| Formula | Space group | Theory | Atomic volume [Å3/atom] |
|---|---|---|---|
| S8SnTiZr2 | P2/m | PBE+D3(BJ) | 21.1 |